First-principles data

According to PBEsol, TiCoSb (space group R3m) (under -2% of biaxial strain in the (111) plane (on the ordered crystal's own axes)) has an a-axis length of 4.031 angstrom and a unit-cell edge length c of 10.26 angstrom.

According to PBE, ordered AlAs$_{0.75}$Sb$_{0.25}$ (space group No. 160) has a theoretical max. energy gap near E$_{F}$ of 0.608 eV and a theoretical highest occupied to lowest unoccupied eigenvalue gap of 0.608 eV.